DFT results

crystal; case; method; remark; relative energy with respect to the ferroelectric Pca2_1 film [meV per formula unit]
charge-compensated Gd-doped tetragonal Hf0.5Zr0.5O2 (P42/nmc) with Gd on 6.25% of cation sites and vacancies on 1.56% of O sites; clamped to the polar phase's (001) plane at +3% biaxial strain, in its own lowest orientation, one quasi-random Hf15Zr15Gd2O63 cell; HSE06 on r²SCAN+rVV10 geometries; "the same calculation in r2SCAN+rVV10 missed its lab check; the tetragonal cell is distorted, and is tetragonal only on average"; 62.3
noncentrosymmetric orthorhombic Pca2₁ polymorph of ZrO2; clamped to the polar phase's (111) plane at 0% biaxial strain, in its own lowest orientation; DFT (PBEsol); not checked against measurements; 0.0
antipolar o-Hf0.5Zr0.5O2 (Pbca); clamped to the polar phase's (001) plane at -1% biaxial strain, in its own lowest orientation, one quasi-random Hf16Zr16O64 cell; DFT (PBEsol); not checked against measurements; -19.2
Pca2₁ ZrO2 with 6.25% Si on the cation sites; clamped to the polar phase's (001) plane at -3% biaxial strain, in its own lowest orientation, one quasi-random Zr30Si2O64 cell; DFT (PBEsol); not checked against measurements; -31.5
polar orthorhombic (Pca21) ZrO2 with Ca on 3.12% of the cation sites and compensating vacancies on 1.56% of the O sites; clamped to the polar phase's (111) plane at +2% biaxial strain, in its own lowest orientation, one quasi-random Zr31CaO63 cell; DFT (r2SCAN); not checked against measurements; 0.0
Pca2₁ ZrO2 with 6.25% Ti on the cation sites; clamped to the polar phase's (111) plane at +1% biaxial strain, in its own lowest orientation, one quasi-random Zr30Ti2O64 cell; r²SCAN+rVV10; not checked against measurements; 0.0
antipolar Pbca-HfO2 with 3.12% of the host cations replaced by calcium and 1.56% of the oxygen sites left vacant to compensate; clamped to the polar phase's (001) plane at +1% biaxial strain, in its own lowest orientation, one quasi-random Hf31CaO63 cell; HSE06 on r²SCAN+rVV10 geometries; not checked against measurements; -12.6
HfO2 with the tetragonal P42/nmc structure; clamped to the polar phase's (111) plane at +1% biaxial strain, in its own lowest orientation; r²SCAN+rVV10; this method missed its lab check; 77.7
monoclinic (P21/c) HfO2 with Si on 6.25% of the cation sites; clamped to the polar phase's (001) plane at -1% biaxial strain, in its own lowest orientation, one quasi-random Hf30Si2O64 cell; DFT (PBEsol); "not checked against measurements; the monoclinic phase is strongly distorted"; -29.1
O-deficient, Mg-doped monoclinic HfO2 (P21/c), 3.12% of cation sites holding Mg and 1.56% of O sites empty for charge neutrality; clamped to the polar phase's (111) plane at +1% biaxial strain, in its own lowest orientation, one quasi-random Hf31MgO63 cell; DFT (PBEsol); not checked against measurements; 18.3
charge-compensated Mg-doped tetragonal ZrO2 (P42/nmc) with Mg on 3.12% of cation sites and vacancies on 1.56% of O sites; clamped to the polar phase's (001) plane at -2% biaxial strain, in its own lowest orientation, one quasi-random Zr31MgO63 cell; DFT-LDA; the same calculation in r2SCAN+rVV10 missed its lab check; -16.3
antipolar orthorhombic (Pbca) Hf0.5Zr0.5O2 with Si on 6.25% of the cation sites; clamped to the polar phase's (001) plane at -3% biaxial strain, in its own lowest orientation, one quasi-random Hf15Zr15Si2O64 cell; r²SCAN+rVV10; not checked against measurements; -20.4
antipolar Pbca-Hf0.5Zr0.5O2 with 6.25% of the host cations replaced by aluminum and 1.56% of the oxygen sites left vacant to compensate; clamped to the polar phase's (111) plane at +1% biaxial strain, in its own lowest orientation, one quasi-random Hf15Zr15Al2O63 cell; DFT (PBEsol); not checked against measurements; 1.5
polar orthorhombic (Pca21) HfO2 with Al on 6.25% of the cation sites and compensating vacancies on 1.56% of the O sites; clamped to the polar phase's (001) plane at 0% biaxial strain, in its own lowest orientation, one quasi-random Hf30Al2O63 cell; DFT (PBEsol); not checked against measurements; 0.0
O-deficient, Sr-doped monoclinic HfO2 (P21/c), 3.12% of cation sites holding Sr and 1.56% of O sites empty for charge neutrality; clamped to the polar phase's (001) plane at +3% biaxial strain, in its own lowest orientation, one quasi-random Hf31SrO63 cell; DFT-LDA; not checked against measurements; -103.3
polar orthorhombic (Pca21) HfO2 with Ba on 3.12% of the cation sites and compensating vacancies on 1.56% of the O sites; clamped to the polar phase's (111) plane at +3% biaxial strain, in its own lowest orientation, one quasi-random Hf31BaO63 cell; DFT (PBEsol); not checked against measurements; 0.0
charge-compensated Gd-doped tetragonal ZrO2 (P42/nmc) with Gd on 6.25% of cation sites and vacancies on 1.56% of O sites; clamped to the polar phase's (001) plane at -2% biaxial strain, in its own lowest orientation, one quasi-random Zr30Gd2O63 cell; DFT (r2SCAN); the same calculation in r2SCAN+rVV10 missed its lab check; -7.1
polar orthorhombic (Pca21) Hf0.5Zr0.5O2 with Ga on 6.25% of the cation sites and compensating vacancies on 1.56% of the O sites; clamped to the polar phase's (001) plane at -2% biaxial strain, in its own lowest orientation, one quasi-random Hf15Zr15Ga2O63 cell; DFT (PBEsol); not checked against measurements; -20.3
Ti-doped tetragonal Hf0.5Zr0.5O2 (P42/nmc) with 6.25% of the cation sites substituted; clamped to the polar phase's (001) plane at 0% biaxial strain, in its own lowest orientation, one quasi-random Hf15Zr15Ti2O64 cell; HSE06 on r²SCAN+rVV10 geometries; the same calculation in r2SCAN+rVV10 missed its lab check; 36.1
O-deficient, Sc-doped monoclinic ZrO2 (P21/c), 6.25% of cation sites holding Sc and 1.56% of O sites empty for charge neutrality; clamped to the polar phase's (001) plane at -1% biaxial strain, in its own lowest orientation, one quasi-random Zr30Sc2O63 cell; DFT (PBEsol); not checked against measurements; -41.9
antipolar Pbca-ZrO2 with 3.12% of the host cations replaced by barium and 1.56% of the oxygen sites left vacant to compensate; clamped to the polar phase's (111) plane at 0% biaxial strain, in its own lowest orientation, one quasi-random Zr31BaO63 cell; r²SCAN+rVV10; not checked against measurements; -13.2
Pca2₁ HfO2 with 6.25% Ti on the cation sites; clamped to the polar phase's (111) plane at +1% biaxial strain, in its own lowest orientation, one quasi-random Hf30Ti2O64 cell; r²SCAN+rVV10; not checked against measurements; 0.0
O-deficient monoclinic HfO2 (P21/c) with 1.56% of O sites vacant and uncompensated; clamped to the polar phase's (111) plane at +2% biaxial strain, in its own lowest orientation, Hf32O63 cell; r²SCAN+rVV10; not checked against measurements; -11.7
O-deficient, Ca-doped monoclinic Hf0.5Zr0.5O2 (P21/c), 3.12% of cation sites holding Ca and 1.56% of O sites empty for charge neutrality; clamped to the polar phase's (001) plane at -3% biaxial strain, in its own lowest orientation, one quasi-random Zr16Hf15CaO63 cell; HSE06 on r²SCAN+rVV10 geometries; not checked against measurements; -42.4
O-deficient, Sr-doped monoclinic ZrO2 (P21/c), 3.12% of cation sites holding Sr and 1.56% of O sites empty for charge neutrality; clamped to the polar phase's (001) plane at +2% biaxial strain, in its own lowest orientation, one quasi-random Zr31SrO63 cell; DFT (PBEsol); not checked against measurements; -68.1
antipolar Pbca-Hf0.5Zr0.5O2 with 6.25% of the host cations replaced by germanium; clamped to the polar phase's (111) plane at +1% biaxial strain, in its own lowest orientation, one quasi-random Hf15Zr15Ge2O64 cell; HSE06 on r²SCAN+rVV10 geometries; not checked against measurements; 38.1
polar orthorhombic (Pca21) Hf0.5Zr0.5O2 with La on 6.25% of the cation sites and compensating vacancies on 1.56% of the O sites; clamped to the polar phase's (111) plane at +1% biaxial strain, in its own lowest orientation, one quasi-random Hf15Zr15La2O63 cell; DFT-LDA; not checked against measurements; 0.0
antipolar orthorhombic (Pbca) Hf0.5Zr0.5O2 with Y on 6.25% of the cation sites and compensating vacancies on 1.56% of the O sites; clamped to the polar phase's (001) plane at +3% biaxial strain, in its own lowest orientation, one quasi-random Hf15Zr15Y2O63 cell; r²SCAN+rVV10; not checked against measurements; -27.4
charge-compensated Y-doped tetragonal ZrO2 (P42/nmc) with Y on 6.25% of cation sites and vacancies on 1.56% of O sites; clamped to the polar phase's (001) plane at -1% biaxial strain, in its own lowest orientation, one quasi-random Zr30Y2O63 cell; HSE06 on r²SCAN+rVV10 geometries; the same calculation in r2SCAN+rVV10 missed its lab check; 5.1
antipolar Pbca-Hf0.5Zr0.5O2 with 3.12% of the host cations replaced by magnesium and 1.56% of the oxygen sites left vacant to compensate; clamped to the polar phase's (001) plane at -1% biaxial strain, in its own lowest orientation, one quasi-random Zr16Hf15MgO63 cell; r²SCAN+rVV10; not checked against measurements; -18.5
polar orthorhombic (Pca21) ZrO2 with Y on 6.25% of the cation sites and Ta on 6.25% of the cation sites; clamped to the polar phase's (001) plane at -2% biaxial strain, in its own lowest orientation, one quasi-random Zr28Y2Ta2O64 cell; DFT (r2SCAN); not checked against measurements; -21.5
P21/c ZrO2 with 6.25% of the cations replaced by Ce; clamped to the polar phase's (001) plane at +1% biaxial strain, in its own lowest orientation, one quasi-random Zr30Ce2O64 cell; r²SCAN+rVV10; not checked against measurements; -20.6